Calculated properties

At the HSE06 level, the (11-20) surface of La3ZnN (R-3c) (3.5 Å film) shows a workfunction of 2.6 eV.
At the HSE06 level, a MgYNi2Si2(10-10) slab (P-3m1, No. 164) (t_film = 7.0 Å) shows a workfunction of 4.7 eV.
At the HSE06 level, a ZrTaCoSi2(100) slab (I-4m2, No. 119) (t_film = 7.5 Å) (remark: doubtful) shows a workfunction of 4.3 eV.
According to MS-B86bl, a (100)-oriented film of LaAg4Al2 (thickness: approx. 10 Å, indexing: ordered cell) has a workfunction of 3.7 eV.